DFT results

| Crystal | Case | Theory | Result |
|---|---|---|---|
| third transition state in the aqueous cleavage of the Si-O bond of Si(OH)2-O in the ring Si(OH)2O(SiH2O)3 (a cluster model of SiO2) by HF2⁻ with NH4⁺ | 3 further explicit waters, etchant at 1 mol/L, its parts already together, associative path; at this point: Si-O breaks | B3LYP-D4/C-PCM | interatomic distance r(Si-O) for the bond to the departing group 2.177 Å; unsigned wavenumber of the imaginary mode 96 cm⁻¹ |
| transition state of the gas-phase reaction Hf(CH3O)(MeCp)2(CH3) + cyclo[OSiH2OSiH2OSiH2] → Hf(OSiH2OSiH2OSiH2OCH3)(MeCp)2(CH3) | singlet path; second reactant: a molecular model of a siloxane ring of three Si; surface modeled: silica | ωB97X-D3(BJ) | interatomic distance R(Si-O) of the incipient bond 1.78 Å; Mayer bond index for the forming Si-O bond 0.71 |